Simulation summary

We ran GGA-PBE on HfO2(100) surface (P42/nmc) (9.0 Å film) and found that its ionization energy is 5.02 eV.